Computed values

Cd2Mn(PO4)2 in P-1 / r2SCAN+U / calculated direct gap E<sub>g</sub>^dir: 2.33 eV